Formula & Space group & Method & Remark & Maximum zone-center phonon frequency (no LO-TO splitting) [1/cm] \\
\hline
monoclinic C8H7Cl4N2O2 & P21/m & r2SCAN+D3(BJ) & without LO-TO splitting & 3522 \\